{"compound": "KNiIrCl₆", "space_group": "P312", "system": "neutral interstitial K, 27-atom supercell, referenced to the pure elements", "method": "optB88-vdW", "remark": "doubtful: it includes the strain energy of another functional's geometry", "formation energy [eV]": -2.00}
{"compound": "V₆Cr₂Mo₃In", "space_group": "Immm", "method": "r²SCAN+rVV10", "volume [Å³ per atom]": 13.9}
{"compound": "MoMnGaC", "space_group": "P6₃mc", "system": "Si incorporated on the C sublattice, sublattice concentration 1/8", "method": "DFT (PBEsol)", "substitution energy [eV]": 1.59}
{"compound": "Cr₄AuGaC₂", "space_group": "P6̄m2", "system": "B incorporated on the C sublattice, sublattice concentration 1/8", "method": "DFT (PBEsol)", "spin polarisation near the Fermi level [%]": 1.10, "net spin moment of the cell [μB]": 1.014, "largest spin moment on one atom [μB]": 0.549}
{"compound": "BaSrZn₂", "space_group": "P4/mmm", "system": "neutral interstitial Ba, supercell of 32 atoms", "method": "DFT (r2SCAN)", "largest shift of a host atom [Å]": 3.790}
{"compound": "UMoC2", "space_group": "Pnma", "system": "(100) surface, 11.2 Å film", "method": "r²SCAN+D3(BJ)-ATM", "surface energy [J/m²]": 3.71}
{"compound": "Ba5Se4Te", "space_group": "Immm", "method": "B1WC", "computed band gap [eV]": 2.64}
{"compound": "PtN2", "space_group": "Pa-3", "system": "Mo substituting for Pt, 1 in 16", "method": "r²SCAN+D3(BJ)", "remark": "doubtful: the moment doesn't fit the electron count, so bands are partly filled on this k-mesh", "computed widest gap near the Fermi level [eV]": 0.611, "computed gap between filled and empty levels [eV]": 0.000}